DFT results

## Hf4BiSbP2 (P-6m2, No. 187)
DFT-r2SCAN results
hafnium 5d occupation number per atom: 3.2
barycentre of the filled part of the Hf 5d band referenced to the Fermi energy: -3.00 eV
bismuth 6s occupation number per atom: 1.6
barycentre of the filled part of the Bi 6s band referenced to the Fermi energy: -11.38 eV
bismuth 6p occupation number per atom: 3.6
barycentre of the filled part of the Bi 6p band referenced to the Fermi energy: -2.98 eV